Crystal  Symmetry  Theory  Remark  net magnetic moment μ [μB per atom]
CrS4SiSr  I-4  r2SCAN+rVV10  -  0.00
FeV3Zr2  R-3m  PBE  -  0.00
MnCr4S8  F-43m  r2SCAN  -  1.15
BaLaNiRuO6  I-4  r2SCAN  -  0.00
Cs4NiO5  C2/m  r2SCAN+U  the magnetic order is undecided  0.10
ClF2Mo  Imma  r2SCAN  -  0.00
ClF6NbRb2  Fmm2  HSE06+D3  -  0.00
Be2N2OSi  Pmc2_1  r2SCAN  -  0.00
Mo2O7Sr  P2/c  r2SCAN  -  0.00
Br6KRhSn  R3  vdW-DF-cx  -  0.00
CrSeCl  P213  PBE  -  1.00
HfHg  Imma  r2SCAN  -  0.00
AlHfRh4Ta2  P4/mmm  PBE  -  0.00
CaDyV2O6  P21  r2SCAN+U  4f moments left out; the magnetic order is undecided  0.30
Cs2O4W  P-3m1  r2SCAN  -  0.00
orthorhombic ClNaO4  Cmcm  HSE06  -  0.00